Ga3AlN2As2 in P3m1 was studied in AM05, where its density of states within about 0.4 eV of the Fermi energy equals 0.132 states/eV per atom.
Neutral O_{i} in paramelaconite (Cu4O3) (28-atom cell) was studied in DFT-r2SCAN, where its density of states within about 0.4 eV of the Fermi energy equals 0.254 states/eV per atom, its spin polarisation near the Fermi level equals -31.42 % and its max. atomic spin moment ms equals 0.580 μ_B.
TaNb2N3 in P-6m2 was studied in DFT-r2SCAN, where its density of states within about 0.4 eV of the Fermi energy equals 0.082 states/eV per atom.
A sheet of yttrium monoiodide was studied in DFT-PBEsol, where its density of states within about 0.4 eV of the Fermi energy equals 1.077 states/eV per atom.
Bi substituting for Se in TaSeTe in R3m (8.33% Bi) was studied in rev-vdW-DF2, where its density of states within about 0.4 eV of the Fermi energy equals 0.551 states/eV per atom.
Neutral V_{Sn} (site 2 of 2) in SnGe3 in P3m1 (32-atom cell) was studied in vdW-DF-cx (remark: doubtful), where its density of states within about 0.4 eV of the Fermi energy equals 0.233 states/eV per atom.
P_{As} in alpha-Rh2As (1 in 8) was studied in DFT-r2SCAN, where its density of states within about 0.4 eV of the Fermi energy equals 0.365 states/eV per atom.
YAuCu4 in F-43m was studied in DFT-PBEsol, where its density of states within about 0.4 eV of the Fermi energy equals 0.496 states/eV per atom.
As_{Si} (next to 1 Ni, 5 Pt and 2 Si) in NiPt3Si4 in Pm (6.25% As) was studied in DFT-PBEsol, where its density of states within about 0.4 eV of the Fermi energy equals 0.287 states/eV per atom.
Within DFT (LDA), WSnTeSe3 in C2/m is found to have a density of states within about 0.4 eV of the Fermi energy of 0.470 states/eV per atom.
Neutral V_{Sn} in SnGe5Si2 in P3m1 (32-atom cell) was studied in GFN1-xTB (tight binding), where its density of states within about 0.4 eV of the Fermi energy equals 0.305 states/eV per atom.
Pd substituting for Ni (site 4 of 4) in PtNi7 in C2/m (3.57% Pd) was studied in DFT-r2SCAN, where its density of states within about 0.4 eV of the Fermi energy equals 1.095 states/eV per atom, its spin polarisation near the Fermi level equals -72.17 %, its net magnetic moment of the simulation cell (spin only) equals 21.88 μ_B and its max. atomic spin moment ms equals 0.889 μ_B.
Neutral V_{Hf} in hafnium(IV) telluride in P-3m1 (27-atom cell) was studied in DFT-PBE, where its density of states within about 0.4 eV of the Fermi energy equals 0.379 states/eV per atom.
Mg substituting for Hf in AlB2-type HfB2 in P6/mmm (12.5% Mg) was studied in DFT-r2SCAN, where its density of states within about 0.4 eV of the Fermi energy equals 0.120 states/eV per atom.
Ba3N in P-31m was studied in r²SCAN+D4, where its density of states within about 0.4 eV of the Fermi energy equals 0.767 states/eV per atom.
Within DFT-PBEsol, neutral V_{Al} in Al2Ni in P-3m1 (27-atom cell) is found to have a density of states within about 0.4 eV of the Fermi energy of 0.467 states/eV per atom.